DFT results

vapor-phase Fe(CO)5 splitting into neutral Fe(CO)4 and CO fragments | r2SCAN-D4//ωB97X-D3(BJ) (remark: not checked against measurements; the double hybrid and the other functionals disagree; a ground state's spin is unsure) | bond dissociation energy (BDE) at 0 K: 1.86 eV
o-Hf0.5Zr0.5O2(100) on a-SiO2, Zr atom (bonded to 7 O at 2.02 to 2.31 Å; 2.2 Å from the defect's centre; 6.3 Å into the orthorhombic Hf0.5Zr0.5O2 from the interface) at an O vacancy (charge +2; 5.7 Å into the orthorhombic Hf0.5Zr0.5O2 from the interface) in a stack | PBEsol ΔSCF on HSE06 geometries (remark: atoms' shifts narrowly missed their lab check; one small model of the interface; the alloy is an ordered stand-in; atoms move off their sites; the defect has rebonded away from its first site) | core-level Zr 3d binding-energy shift (relative to the mean line inside the orthorhombic Hf0.5Zr0.5O2 without the defect): 0.40 eV | initial-state part of the Zr 3d shift (relative to the mean line inside the orthorhombic Hf0.5Zr0.5O2 without the defect): 0.44 eV | Zr 3d core-level shift due to final-state effects, taking as reference the mean line inside the defect-free orthorhombic Hf0.5Zr0.5O2 film: -0.04 eV
Sc(MeCp)3 adsorbed on α-cristobalite SiO2(101) with 4.9 single silanols per nm², coverage 0.61 per nm², intact | r2SCAN+rVV10 (remark: partly dissociated, with a bond stretched by over 18%) | adsorbate net charge from Bader analysis: 0.06 e | adsorption-induced vacuum level shift: -0.05 eV
Ir_4 on graphene, non-reacted adsorption configuration | r2SCAN+rVV10 (remark: this method missed its lab check) | energy of the heaped or upright form less the flat-lying form: -1.04 eV
amorphous Si3N4 film surface with NH2 and NH site densities of 4.3 and 4.3 nm⁻², respectively, reaction N-H* + Ru(C6H6)(chd) → N-Ru(C6H6)(chd·H)* (Ru(C6H6)(chd) = (benzene)(1,3-cyclohexadiene)ruthenium) at a full inhibitor layer of acetylacetone (enol) (bound by Hacac + NH2* → C5H7O2* + NH3; 3.4 per nm²), simulation cell cross-section 1.16 nm² | rev-vdW-DF2//r2SCAN+rVV10 (remark: not checked against measurements; from a constrained structure, not a true saddle; its edge-sharing tetrahedra may be unusually reactive; one patch of a glass that a learned potential made; the slab has a lower form) | ΔE‡ relative to the separated reactants: 5.65 eV | transition-state energy relative to the adsorbed state: 6.19 eV | ΔE‡ shift of the TS level by the inhibitor (inhibited − uninhibited, best site on each): 4.71 eV
Cl/Ag(111) with 10.4 Cl atoms nm⁻² adsorbed on the originally clean surface, 0.86 nm^2 surface supercell | r2SCAN+rVV10 (remark: a rebuilt layer, which a real surface needn't reach; this method missed its lab check on level shifts) | electronic work function: 5.69 eV | ΔWF vs. unmodified surface: 1.19 eV
In-Ga-Zn oxide (amorphous, 1:1:2 metal atomic ratio), In atom (bonded to 6 O; 3.39 Å from the defect) at an O vacancy (charge 0; the missing O was bonded to 1 In, 1 Ga and 2 Zn; nearest metals Ga at 1.7 Å, Zn at 1.7 Å, In at 1.8 Å, Zn at 2.3 Å and In at 3.4 Å) | r²SCAN (remark: such values missed their lab check, which had only other elements; a learned potential made the glass) | ¹¹⁵In quadrupole coupling C_Q (eQV_zz/h): 362 MHz | η_Q: 0.63
PdLi2Sb in F-43m, cubic, after r2SCAN structural relaxation | HSE06 + Boltzmann transport with a constant mean free path (remark: the same calculation in r2SCAN missed its lab check) | apparent carrier concentration from the magnitude of the mean Hall coefficient at 295 K: 2.46 ×10²² cm⁻³ | carrier Hall mobility normalised to a mean free path of 1 nm at 295 K: 2.16 cm² V⁻¹ s⁻¹
reaction AlCl2(NCO)(g) + e⁻ → AlCl2(g) + NCO⁻(g) | B2GP-PLYP-D3(BJ)//ωB97X-D3(BJ) (remark: not checked against measurements) | minimum energy thermochemically required for the reaction at 0 K: 1.67 eV
GaInZnO4 in R3m, rhombohedral, Ge incorporated on the Zn sublattice (Ge_Zn) | r²SCAN | germanium Bader net charge at a total defect charge of +2: 2.45 e
aqueous cleavage of the Si-O bond of SiF3-OSO2OH (a cluster model of SiO2 in sulfuric acid) by HF with H3O⁺, reactants plus 3 explicit H2O, preformed etchant complex conc. 1 M, associative mechanism | r2SCAN-D4/SMD//B3LYP-D4 (remark: this method missed its lab check; the change with temperature is unreliable) | log10 of the reaction rate per bond in 1/s from the Eyring equation at 80 °C with the preassociated etchant complex at 1 M: 10.1
a single Rh adatom at an A step (with a square microfacet) of Cu(111) | transition-state theory on PBEsol with r2SCAN+rVV10's prefactor (remark: the same calculation in r2SCAN+rVV10 missed its lab check on barriers; the adatom is metastable, as it's lower once it enters or rearranges the surface) | k_edge per path for hopping along the step foot (T = 25 °C): 7500 s⁻¹ | k_edge per path for hopping along the step foot (T = 100 °C): 410000 s⁻¹ | k_edge per path for hopping along the step foot (T = 250 °C): 4e+07 s⁻¹ | k_edge per path for hopping along the step foot (T = 400 °C): 5.1e+08 s⁻¹
reaction CN* → C* + N* on Si-terminated PtSi(011) (axes b < a < c) | RPBE//rev-vdW-DF2 (remark: not checked against measurements; the surface itself rearranges) | surface reaction energy ΔE, each adsorbate in its own cell: 2.86 eV
amorphous-phase In2O3, O atom (bonded to 4 In; 2.66 Å from the defect) at an O vacancy holding two H (charge 0; as two H on metals; the missing O was bonded to 4 In; nearest metals In at 2.1 Å, In at 2.4 Å, In at 2.7 Å, In at 2.8 Å and In at 3.5 Å) | HSE06 on r2SCAN geometries (remark: such values missed their lab check; a learned potential made the glass; includes a lasting rearrangement of the glass) | nuclear quadrupole coupling constant C_Q of ¹⁷O: 2.14 MHz
H/Ge(110) surface, H-covered everywhere but the reaction site, reaction SiHCl3(g) → SiHCl2* + Cl* (dissociative adsorption) at two bonded surface atoms (bare Ge and bare Ge), periodic surface cell, 1.36 nm² | r2SCAN+rVV10 | zero-point correction to E_a from the adsorbed state: -0.01 eV | zero-point correction to E_TS, with the separated reactants as the zero of energy: 0.00 eV | change in zero-point energy on adsorption, before reaction: 0.01 eV | difference in zero-point energy between the product and the separated reactants (product minus reactants): 0.02 eV
electron-impact fragmentation of IrHCl2 gas into the cation IrCl2⁺ and the atomic anion H⁻ | ωB97M-V//ωB97X-D3(BJ) (remark: not checked against measurements) | minimum energy thermochemically required for the reaction at 0 K: 11.92 eV
the aqueous oxidation of the Si-Si bond of Si(OH)3-SiH3 (a cluster model of silicon) by H2O2 with F⁻, 3 further explicit waters, etchant at 1 mol/L, its parts already together, an alternative to the lowest path found, multistep oxidation | r2SCAN-D4/SMD//B3LYP-D4 (remark: this method missed its lab check) | Gibbs free energy barrier at 25 °C (largest rise from the reactants or any preceding minimum): 48.2 kJ mol⁻¹
TaSi2 in P6_222, hexagonal, Mg_i diffusion | r²SCAN (remark: not checked against measurements) | migration barrier E_m (∥ [001]): 1.11 eV | 3D migration barrier: 1.24 eV | solution energy at the highest saddle point, relative to bulk Mg: 6.33 eV
elementary step Ru(acac)(CO)* → Ru(CO)* + acac* over Ru(10-11), acac: acetylacetonate | optB88-vdW//rev-vdW-DF2 (remark: the same calculation in rev-vdW-DF2 missed its lab check; the barrier may be too low, as DFT didn't follow the whole path) | reaction barrier measured from the adsorbed reactant: 0.78 eV
polar orthorhombic (Pca2_1) ZrO2, Al on 6.25% of cation sites, compensating O vacancies on 1.56% of O sites, uncompensated O vacancies on 1.56% of O sites, zero stress, single Zr30Al2O62 SQS, single domain, axis 1 ∥ long axis, axis 3 ∥ P (fluorite reference) | HSE (remark: not checked against measurements) | thin-film piezoelectric coefficient d33,f along c, substrate-clamped: -3.07 pm/V
outdiffusion of hydrogen at the IrSi(011) surface with Si termination, axes b < a < c, the most weakly bound atom of an adsorbed layer of 10.2 H atoms/nm² (8 per cell), with the others left on the surface, from its most stable site up to 2.15 Å deep to that on the surface, no tunneling | BEEF-vdW + harmonic transition-state theory on rescaled rev-vdW-DF2 geometries and vibrations (remark: not checked against measurements) | log10 k (k in s⁻¹) at 200 °C: 11.9 | log10 k (k in s⁻¹) at 300 °C: 12.1 | log10 k (k in s⁻¹) at 400 °C: 12.3
SnF4 (001), reaction Sn(acac)3* + F* + Hacac(g) → Sn(acac)4* + HF(g) at a top Sn atom (originally bonded to 6 F), 1.65 nm^2 surface supercell | RPBE//r2SCAN+rVV10 (remark: not checked against measurements; a state is an ion pair, not a neutral adsorbed molecule; a state may be metastable; crowded by its periodic images) | energy of reaction for ligand uptake: 0.73 eV
host-network oxygen near the interface of a-InGaZnO4 covered by a-SiO2, 3.0 Å into the amorphous SiO2 from interface 2, total charge +1, reaction: O-H → H on another O, sought towards the channel's middle | r²SCAN (remark: one path at one site in one model; not checked against measurements) | forward activation energy: 0.12 eV | back-reaction barrier, E_b,rev: 0.29 eV | ΔE = E_final − E_initial: -0.18 eV
wurtzite-type Al0.67Sc0.33N with lanthanum substituted on 8.33% of the cation sites, 0 GPa, Al28Sc16La4N48 quasirandom supercell, single configuration | r²SCAN (remark: not checked against measurements) | lattice parameter a: 3.334 angstrom | lattice parameter c: 5.114 angstrom
polar orthorhombic (Pca21) Hf0.5Zr0.5O2 with Sr on 3.12% of the cation sites and compensating vacancies on 1.56% of the O sites, fully relaxed, one Zr16Hf15SrO63 SQS, uniform shift-across (SA) switching path through Pbcm, O passing through the cation planes | r2SCAN+rVV10 (remark: not checked against measurements) | ferroelectric switching barrier: 145.7 meV per formula unit | energy of the switched state referenced to the as-built state, dopants staying on the same sites: 0.8 meV per formula unit | spontaneous polarisation along c, taken as half the switched charge: 65.2 μC cm⁻²
single Ta atom on freestanding 1H-phase WS2 monolayer with two S vacancies on opposite faces at nearest sites | HSE06+rVV10 on r2SCAN+rVV10 geometries (remark: the same calculation in r2SCAN+rVV10 missed its lab check) | adsorption energy at the most stable site, relative to the isolated atom (positive = bound): 6.03 eV | energy at the top of the pass-through barrier, relative to the atom far from the sheet: -2.01 eV | most favorable site energy, adatom on the perfect sheet as reference: -3.87 eV | E_TS for penetration vs. adatom on the pristine sheet: 0.16 eV
bare Si(100), with buckled dimers (p(2×2)), C atom (bonded to 3 H and B; one of 3 alike) of intact adsorbed BMe3, coverage 0.85 per nm² | r2SCAN+rVV10 (remark: at best metastable, as a reacted form is lower) | shortest C-H bond distance: 1.09 angstrom | maximum bond distance r_max(C–H): 1.10 angstrom | C–B bond length: 1.61 angstrom | height h above the top non-H atom of the adsorbate-free slab: 2.5 angstrom
otherwise clean Si(001) 2×1 surface with one Ge atom in the nearest equivalent outermost-layer site not bonded to the site, reaction PH2* → PH* + H* (decomposition of an adsorbed fragment; the group's H moves to a surface Si atom that is two bonds from its site, and its P atom bonds to a surface Ge atom that is two bonds from its site) at the two atoms of one dimer (Si-PH2 and Si-H), periodic surface cell, 2.36 nm² | r2SCAN+rVV10 (remark: not checked against measurements; a bare dimer is flat rather than buckled in some state) | ΔE_r (product at best site found): -0.63 eV
electron-impact fragmentation of BCl2Br gas into the cation BCl2⁺ and the atomic anion Br⁻ | r2SCAN-D4//ωB97X-D3(BJ) (remark: not checked against measurements) | minimum energy thermochemically required for the reaction at 0 K: 8.32 eV
the gas-phase dissociative ionization e⁻ + SnH2(NH2) → SnH2⁺ (as loosely held pieces) + NH2 + 2 e⁻ | PBE0-D3(BJ)//ωB97X-D3(BJ) (remark: not checked against measurements) | minimum energy thermochemically required for the reaction at 0 K: 9.86 eV
Si adatom on the Si termination of C49-TiSi2(021), bulk-truncated surface | r²SCAN (remark: this method missed its lab check on pure metals' adatoms; another, rearranged cut of this plane is lower; this ideal face wouldn't be stable in equilibrium) | energy barrier to migration parallel to [100]: 0.41 eV | saddle-point energy for migration along [100] relative to the path's lowest metastable state: 0.05 eV
RhSi in Pnma, orthorhombic, jump of one matrix silicon atom into an adjacent vacant silicon site, d = 3.09 Å, Δ(x, y, z) = (0, -1, 0) in fractional coordinates | RPBE + a wind-force scattering model (remark: the same calculation in r2SCAN missed its lab check; may be far off, as the crystal has few carriers; its sign is often wrong in transition metals; the jump passes through an intermediate minimum) | wind effective valence times resistivity, K, with the current parallel to the atomic jump (negative sign for a wind force along the electron flow): 93 uOhm cm